According to DFT (r2SCAN), Zr2Ru5B2P in P4/mbm has a product of resistivity and electron mean free path along the least favourable axis of 40.5 ×10⁻¹⁶ Ω m².

According to r²SCAN+rVV10 shifted to the HSE06 gap, Mg$_{3}$Ga$_{2}$Br$_{8}$ in C2/m has a refractive index along the b axis at 589 nm of 1.99, an index of refraction for c-polarized light (589 nm) of 2.00 and a refractive index along a* (λ = 589 nm) of 2.05.

According to DFT (r2SCAN), CaLaAu$_{2}$ in Fm$\bar{3}$m has a wavelength at the reflectance minimum of 440 nm and a reflectivity at the dip wavelength of 16 %.

At the DFT (r2SCAN) level, Pb$_{2}$Pa$_{2}$O$_{7}$ in Cmmm shows an energy offset between the first and second valence bands of 0.58 eV.